Computed values

r2SCAN+D3(BJ)-ATM predicts that Siᵢ⁰ in Sr₃Pd₃Si in P-1, No. 2 (28-atom cell, from the pure elements) has a formation energy of 0.57 eV.
optPBE-vdW predicts that A-site-ordered perovskite YCr₄Cu₃O₁₂ has an average DOS within approximately ±0.4 eV of the Fermi level of 0.462 states/eV per atom, a spin polarisation in the vicinity of the Fermi level of 59.93 % and a largest on-site spin moment of 1.973 Bohr magnetons.
PBEsol gives Te(Bi) (site 2 of 2) in La₆As₂SbBi₃ in P-1, No. 2 (1 in 9) an average DOS within approximately ±0.4 eV of the Fermi level of 0.216 states/eV per atom.
PBEsol predicts that the (110) face of TiNbPdZn in P4mm, No. 99 (5.9 Å film) has a surface energy σ of 2.01 J m⁻².
PET-OMAD-S (machine-learned potential) gives the (010) face of In₂S₃ (indium sulphide) in Fddd, No. 70 (5.4 Å film) a surface energy σ of 0.22 J m⁻².
r2SCAN+rVV10 predicts that Ru(Cu) in wurtzite-stannite Cu₂HgSiS₄ (1 in 8) has a total spin moment per cell of 3 Bohr magnetons and a largest on-site spin moment of 1.875 Bohr magnetons.
HSEsol gives the (100) face of GaAl₂N₃ in C2/m, No. 12 (6.2 Å film) an ionization energy of 5.31 eV.
r2SCAN predicts that Ru substituting for Fe in spinel MnFe2O4 in Fd-3m (1 in 8) (remark: doubtful) has an average DOS within approximately ±0.4 eV of the Fermi level of 0.353 states/eV per atom, a spin polarisation in the vicinity of the Fermi level of -36.87 %, a total spin moment per cell of 51.83 Bohr magnetons and a largest on-site spin moment of 4.203 Bohr magnetons.
SevenNet-0 (machine-learned potential) predicts that Ga₅As₂Sb₃ in Cm, No. 8 has a volume per atom of 27.3 Å³/atom.
PBEsol gives Ti2Pd3Au4 in C2/m a calculated band gap Eg of 0.00 eV.
LDA gives Ag₄TeO₄S in P2₁3, No. 198 (remark: doubtful: it includes the strain energy of another functional's geometry) a heat of formation of -0.79 eV atom⁻¹.
PBEsol predicts that Zr₃Rh₂PdAlIn₂ in Amm2, No. 38 has a volume per atom of 18.1 Å³/atom.
PBEsol+DMFT gives La₂Fe₃CoAs₂N₂ in Cm, No. 8 a largest local d moment surviving at long times in the paramagnet of 0.904 Bohr magnetons, a highest instantaneous on-site magnetic moment of the d electrons of 2.006 Bohr magnetons and a mass enhancement factor of 1.739.
PBEsol predicts that Zn(Pd)⁰ (next to 4 Mo and 8 Pd) in MoPd₆Zn in P4/mmm, No. 123 (32-atom cell, from the pure elements) has a formation energy of -0.10 eV.
r2SCAN gives the (010) face of Sr₂N₂F in C2/c, No. 15 (4.2 Å film) an average nearest-neighbor distance of 1.985 Å, a geometric slab thickness excluding atomic radii of 2.664 Å and a minimum atomic pair distance r_min of 1.307 Å.
LDA predicts that YAu2In in P63/mmc (remark: doubtful: it includes the strain energy of another functional's geometry) has a heat of formation of -0.73 eV atom⁻¹.
PBEsol predicts that Si(Ge) (site 8 of 9) in Ge₉C in R3m, No. 160 (1 in 36) has an average DOS within approximately ±0.4 eV of the Fermi level of 0.099 states/eV per atom.
HISS gives TlAlMo₂O₈ (thallium aluminum molybdate) in P-3m1, No. 164 a calculated band gap Eg of 5.70 eV.
r2SCAN gives CaMg₃Ti₄O₁₂ in Pm, No. 6 a hole effective mass (harmonic mean over directions) of 0.925 m0.
PBEsol gives a freestanding sheet of FeNb₂S₆ an average DOS within approximately ±0.4 eV of the Fermi level of 0.414 states/eV per atom, a spin polarisation in the vicinity of the Fermi level of -55.13 % and a largest on-site spin moment of 2.117 Bohr magnetons.
r2SCAN predicts that HfNbZn2 in P4/mmm has a lattice parameter a of 4.141 Å and a lattice parameter c of 3.904 Å.
WC gives Bi substituting for Mg in AlB2-type MgB2 in P6/mmm (12.5% Bi) an average DOS within approximately ±0.4 eV of the Fermi level of 0.218 states/eV per atom.
HSE06 predicts that ilmenite cadmium titanium oxide in R-3, No. 148 has a strong optical absorption onset E_onset at 10 μm⁻¹ of 4.978 eV, an optical reflectivity at a wavelength of 589 nm of 12.98 %, a RI at 589 nm of 2.126, an extinction coefficient k at 589 nm of 0.000, a RI at 193 nm of 2.320 and an extinction coefficient k at 193 nm of 1.316.
PBEsol predicts that Nb(Rh)⁰ in Nb₂RhAl₃ in P6₃/mmc, No. 194 (36-atom cell, from the pure elements) has a formation energy of 2.96 eV.
rVV10 predicts that a neutral S vacancy (next to 1 Ta and 2 Zr) in Zr3TaS8 in R-3m (24-atom cell) has an average DOS within approximately ±0.4 eV of the Fermi level of 0.441 states/eV per atom.
HSE06 predicts that Ag(Ir) (11-fold site) in Sc₂Hf₂Ir₃ in R-3m, No. 166 (1 in 21) has an energy of substitution of 2.76 eV.
vdW-DF2 gives Co₃PdNi₂ in P-6m2, No. 187 (remark: doubtful: it includes the strain energy of another functional's geometry) a heat of formation of 0.15 eV atom⁻¹.
r2SCAN+D3(BJ) gives AlIn₃Se₄ in Cm, No. 8 a volume per atom of 28.3 Å³/atom.
PBEsol predicts that V(Te)⁰ (site 2 of 2) in Pt₃SeTe₅ in P31m, No. 157 (27-atom cell, from the pure elements) has a formation energy of 2.01 eV.
PBEsol gives Au(Mg) (site 2 of 2) in beta-magnesium molybdate (1 in 4) an energy of substitution of 7.55 eV.
r2SCAN predicts that PtCo3Ni in Cm has a longitudinal sound velocity vl (polycrystalline) of 5.463 km/s, a shear sound speed (polycrystalline) of 2.925 km/s and a Debye temperature from elastic constants of 425.7 K.
PBEsol gives the (100) face of Ga₅As₄Sb in I-4m2, No. 119 (8.1 Å film) an ionization energy of 4.70 eV.